First-principles data

Task: estimate the PBEsol result for Na migration by the interstitial mechanism in alpha-Al2O3 (R-3c) (path: the lowest for long-range travel within one plane, charge +1) (remark: not checked against measurements).
Answer: lowest principal value of the elastic dipole difference, saddle point minus orientation-averaged ground state (positive = expansive) 2.1 eV, intermediate principal value of the saddle-point elastic dipole tensor relative to the orientation-averaged ground state (positive = expansive) 3.6 eV and max. principal value of the migration dipole tensor, transition state minus orientational average of the ground state (> 0 for expansion) 18.4 eV

Q: What does RPBE//r²SCAN+rVV10 give for the reaction 1/2 H2(g) → H(surface) on initially bare Mo(110), after adsorbing 7.2 H per nm² (0.84 nm² cell) (remark: r2SCAN+rVV10 missed its lab check)?
A: The average reaction energy from zero to this coverage is -0.61 eV and the ΔE_r averaged over the coverage interval starting at 4.8 nm⁻² and ending at this coverage is -0.64 eV.